Compound	Symmetry	System	Functional	Remark	Result
Sn4CdSe2Te3	R3m	-	HSE06	-	calculated band gap 0.41 eV
FeIr3	I4/mmm	-	PBEsol	-	net moment 0.64 μB/atom
CoNi2Sn	P4/mmm	-	PET-OMat-S (machine-learned potential)	-	bulk modulus 159 GPa
C14H8N2	P2_1	P = 1.5 GPa	TASK	doubtful: this method may have relaxed the cell to another structure than the given one	mean electron mass 2.38 m_e